Formula, Symmetry, Case, Theory, Result
monoclinic La₂SiO₅, -, -, DFT (r2SCAN), r2SCAN work of adhesion to Pd(001) 0.78 J/m^2; interface energy γ_int with the (001) face of palladium from r²SCAN 1.73 J/m^2; Wad/W_coh with Pd(001) (r2SCAN) 0.22
Sr₂MgTeO₆, C2/m, "partner: Pd(001), face: (3 1 -1)", DFT (r2SCAN), r2SCAN work of adhesion to Pd(001) 1.06 J/m^2; Wad/W_coh with Pd(001) (r2SCAN) 0.30; interface energy γ_int with the (001) face of palladium from r²SCAN 2.04 J/m^2